[rev-vdW-DF2] ruthenocene (RuCp2) on the adsorbate-free Ti(0001) surface, adsorbed without dissociation, 0.84/nm² (remark: the program warned about an electronic state; partly dissociated, with a bond stretched by over 18%; at best metastable, as a reacted form is lower in r2SCAN+rVV10): shortest Ru_ads–Ti_surf bond distance = 2.53 Å
[rev-vdW-DF2] (2,4-dimethylpentadienyl)(ethylcyclopentadienyl)ruthenium adsorbed on TiN(111), with a full layer of O in the places of the next N, coverage 1.08 per nm², intact (remark: an idealized termination; a bond of the surface opens): shortest Ru_ads–Ti_surf bond distance = 2.79 Å